{"formula": "NbRe", "sg": "Cmmm", "case": "dilute-limit Yb incorporation", "xc": "r2SCAN", "heat of solution of Yb [eV]": 1.34, "heat of solution of Yb at saturation [eV]": 1.45, "change of volume by one atom of Yb [Å³]": 2.9}